DFT results

Calculations on carbon adatom layer on the aluminum-terminated Ni2Al3(10-11) surface (simulation cell of 1.21 nm² in the surface plane) with r²SCAN+rVV10//rev-vdW-DF2 (remark: not checked against measurements; the surface itself rearranges; lies above a mixture of thinner and denser layers in rev-vdW-DF2) yield an adlayer formation energy per adsorbate at 5.8/nm², with gaseous CH4 and H2 as reference states of 1.96 eV and an adlayer formation energy per adsorbate at 8.3/nm², with gaseous CH4 and H2 as reference states of 2.12 eV. With rev-vdW-DF2, we obtain for an adlayer of CN on Al/Cu-terminated η2-CuAl(001) (axes b < c < a) (simulation cell of 1.23 nm² in the surface plane) (remark: not checked against measurements) an adlayer energy of formation normalized per adsorbate, 0.8 adsorbates per nm², reference gases CH4, NH3 and H2 of 1.90 eV and an adlayer energy of formation normalized per adsorbate, 4.1 adsorbates per nm², reference gases CH4, NH3 and H2 of 2.03 eV. Calculations on NH2 adlayer on Al-terminated NiAl(100) (simulation cell of 1.0 nm² in the surface plane) with rev-vdW-DF2 (remark: not checked against measurements; a forced packing, past saturation) yield an adlayer formation energy per adsorbate at 16.1/nm², with gaseous NH3 and H2 as reference states of -0.20 eV. Calculations on surface-bound CN on the (100) facet of rhodium (simulation cell of 1.16 nm² in the surface plane) with r²SCAN+rVV10//rev-vdW-DF2 yield an adlayer energy of formation normalized per adsorbate, 0.9 adsorbates per nm², reference gases CH4, NH3 and H2 of 1.53 eV, an adlayer energy of formation normalized per adsorbate, 3.4 adsorbates per nm², reference gases CH4, NH3 and H2 of 1.58 eV, an adlayer energy of formation normalized per adsorbate, 5.2 adsorbates per nm², reference gases CH4, NH3 and H2 of 1.68 eV, an adlayer energy of formation normalized per adsorbate, 6.9 adsorbates per nm², reference gases CH4, NH3 and H2 of 1.81 eV, an adlayer energy of formation normalized per adsorbate, 8.6 adsorbates per nm², reference gases CH4, NH3 and H2 of 2.31 eV and an adlayer energy of formation normalized per adsorbate, 10.3 adsorbates per nm², reference gases CH4, NH3 and H2 of 2.61 eV. With RPBE//rev-vdW-DF2, we obtain for an adlayer of dmap on Al/Cu-terminated θ-CuAl2(101) (1.88 nm² cell, dmap: 1-dimethylamino-2-propoxide) (remark: not checked against measurements; the surface itself rearranges; a forced packing, past saturation) a ⟨ΔEf⟩ per adsorbate at 4.8 nm⁻² vs. CH4(g), H2O(g), NH3(g), H2(g) of 6.34 eV. Calculations on Al(CH3)(ads) on RuAl(110), mixed Al–Ru termination (simulation cell of 1.01 nm² in the surface plane) with rev-vdW-DF2 (remark: not checked against measurements) yield a mean energy of formation per adsorbate from Al(s), CH4(g) and H2(g) at 1.0 per nm² of -0.94 eV, a mean energy of formation per adsorbate from Al(s), CH4(g) and H2(g) at 6.9 per nm² of -1.25 eV, a mean energy of formation per adsorbate from Al(s), CH4(g) and H2(g) at 7.9 per nm² of -1.27 eV, a mean energy of formation per adsorbate from Al(s), CH4(g) and H2(g) at 8.9 per nm² of -1.02 eV and a mean energy of formation per adsorbate from Al(s), CH4(g) and H2(g) at 9.9 per nm² of -0.84 eV. With RPBE//rev-vdW-DF2, we obtain for an EtCp overlayer on the (100) face of iridium (simulation cell of 1.86 nm² in the surface plane) (remark: not checked against measurements) an adlayer formation energy per adsorbate at 0.5/nm², with gaseous CH4 and H2 as reference states of 6.36 eV, an adlayer formation energy per adsorbate at 1.1/nm², with gaseous CH4 and H2 as reference states of 6.57 eV, an adlayer formation energy per adsorbate at 1.6/nm², with gaseous CH4 and H2 as reference states of 6.61 eV, an adlayer formation energy per adsorbate at 2.1/nm², with gaseous CH4 and H2 as reference states of 6.69 eV and an adlayer formation energy per adsorbate at 2.7/nm², with gaseous CH4 and H2 as reference states of 6.83 eV. Calculations on an adlayer of N(CH3)2 on Al-terminated D023-ZrAl3(110) (1.47 nm² cell) with RPBE//rev-vdW-DF2 (remark: not checked against measurements; the surface itself rearranges; may be far too high, as forms that rebuild the surface were set aside) yield an adlayer energy of formation normalized per adsorbate, 6.8 adsorbates per nm², reference gases CH4, NH3 and H2 of 3.17 eV. With optB88-vdW//rev-vdW-DF2, we obtain for SiCl(ads) on Ti5Si3(0001), mixed Si–Ti termination (simulation cell of 1.44 nm² in the surface plane) (remark: not checked against measurements; the program warned about an electronic state) an adlayer energy of formation normalized per adsorbate, 0.7 adsorbates per nm², reference gases SiH4, HCl and H2 of -1.77 eV, an adlayer energy of formation normalized per adsorbate, 2.1 adsorbates per nm², reference gases SiH4, HCl and H2 of -1.79 eV and an adlayer energy of formation normalized per adsorbate, 11.1 adsorbates per nm², reference gases SiH4, HCl and H2 of -1.07 eV.